First-principles data

DFT (r2SCAN) gives C15 NaPt2 [Fd-3m, no. 227] a longitudinal acoustic velocity (polycrystalline average) of 4.185 km s⁻¹, a polycrystalline shear wave velocity of 2.344 km s⁻¹ and an elastic Debye temperature θD of 297.8 K.
When unstrained La2O3 (P-3m1) is measured, the band gap is 6.0 eV (approximate). hybrid DFT (HSE06) gives hexagonal La2O3 [P-3m1] (-0.8% biaxial strain in the (0001) plane) a calculated band gap of 5.34 eV.
WC predicts that SrCoNO2 [P4/mmm, no. 123] (remark: doubtful) has a near-EF spin polarization of -45.75 % and a maximum atom-resolved spin moment of 0.511 μ_B.
DFT-PBE predicts that α-Ga (remark: doubtful) has a Fermi velocity averaged over the Fermi surface of 7.245 10⁵ m/s.
PBE+D3(BJ) predicts that ordered Mo0.25W0.75S2 [Imm2, no. 44] has a mh* (harmonic average over directions) of 0.659 m0.
DFT-PBEsol gives PdPtGeSi [Pm] (+1% biaxial strain in the (001) plane) a cell volume per atom of 15.5 Å^3/atom.
DFT-PBE gives Ti2Nb3N5 [R-3m, no. 166] (+1% equibiaxial strain in (11-20)) a cell volume per atom of 10.4 Å^3/atom.
PET-MAD-S 1.6+D3(BJ) (machine-learned potential) gives ordered Mg0.5Zn0.5Cl2 [P-4m2, no. 115] (-1% [110] uniaxial strain) a cell volume per atom of 24.6 Å^3/atom.